Q: What does PBE0-D3(BJ)//ωB97X-D3(BJ) give for gaseous Cr(CO)5(OH2) (name: aquapentacarbonylchromium) (remark: not checked against measurements)?
A: The adiabatic electron affinity (AEA) with the anion as a loose complex of fragments is 1.77 eV and the vertical detachment energy of the anion (weakly bound fragments) is 2.82 eV.

Task: estimate the ωB97M-V//ωB97X-D3(BJ) result for gaseous AsMe(NiPr2) (name: (diisopropylamido)(methyl)arsenic) (remark: not checked against measurements).
Answer: adiabatic electron affinity 0.79 eV

Task: estimate the PBE0-D3(BJ)//ωB97X-D3(BJ) result for gaseous Hf(SH) (name: (sulfanyl)hafnium) (remark: not checked against measurements; the neutral has a lower form; this method's vertical and adiabatic electronic energies are in an impossible order, so at least one is poor).
Answer: AEA (anion rearranges) 2.71 eV

Q: What does ωB97M-V//ωB97X-D3(BJ) give for gaseous Fe(CO)2(thf) (name: dicarbonyl(tetrahydrofuran)iron) (remark: not checked against measurements; spin-contaminated; a ground state's spin is unsure)?
A: The adiabatic electron affinity is 0.17 eV.

Q: What does CCSD(T)//ωB97X-D3(BJ) give for gaseous Ti(O)H2 (name: dihydridooxotitanium)?
A: The adiabatic electron affinity is 1.64 eV.

Q: What does CCSD(T)//ωB97X-D3(BJ) give for gaseous AuO (name: gold monoxide)?
A: The adiabatic electron affinity is 2.46 eV.

Task: estimate the B2GP-PLYP-D3(BJ)//ωB97X-D3(BJ) result for gaseous Co(CO)(NO)(NCMe) (name: (acetonitrile)(carbonyl)(nitrosyl)cobalt) (remark: not checked against measurements; the double hybrid and the other functionals disagree; the ion may have a lower form).
Answer: AEA (anion rearranges) 0.02 eV

Q: What does PBE0-D3(BJ)//ωB97X-D3(BJ) give for gaseous Cu(nacnac)(C2H4) (name: (N,N'-dimethyl-2,4-pentanediiminato)(ethylene)copper) (remark: not checked against measurements; the ion is at best metastable)?
A: The AEA (anion rearranges) is -0.61 eV and the anion vertical detachment energy (after anion rearrangement) is 1.57 eV.